- rhombohedral Mg5Zn3S8 (R3m), at 2.5 GPa: DFT (PBE) effective mass of electrons 0.40 m0
- c-HfO2: DFT (PBEsol) effective mass of electrons 0.80 m0
- MgCdGe2P4 (I-4), -1.2% biaxial strain in the (001) plane: revTPSS effective mass of electrons 0.36 m0
- monoclinic HfTiO4 (Pc), +1% uniaxial strain along [100], other dimensions held: DFT (PBE) (remark: doubtful: the k-points may have missed a band edge, or a crossing of bands) effective mass of electrons 2.11 m0
- Ga4PAs3 (I-42m): DFT (PBE) effective mass of electrons 0.03 m0 [experimental value: GaP0.25As0.75 (alloy, F-43m): electron mass = 0.15 m_e (5.7e+18 carriers per cm³, 300 K, n-type, reflectivity and Faraday rotation)]
- orthorhombic Ta3VO10 (Amm2), +1.6% biaxial strain in the (001) plane, other dimensions held: DFT (PBEsol) (remark: doubtful) effective mass of electrons 1.21 m0
- BePdF6 (R-3): WC (remark: doubtful) effective mass of electrons 3.46 m0
- MgTe (P63mc): DFT (r2SCAN) effective mass of electrons 0.19 m0
- rhombohedral Li6TeO6 (R-3), +3.6% biaxial strain in the (0001) plane: DFT (LDA) effective mass of electrons 0.71 m0
- monoclinic Pb2LaTaO6 (C2/m): DFT (PBEsol) effective mass of electrons 0.36 m0
- monoclinic Ta2O5 (C2/m), +2% biaxial strain in the (100) plane, other dimensions held: DFT (PBE) effective mass of electrons 0.73 m0
- monoclinic HfZrGe2O8 (C2/m), +1.5% uniaxial strain along [010], other dimensions held: AM05 effective mass of electrons 0.31 m0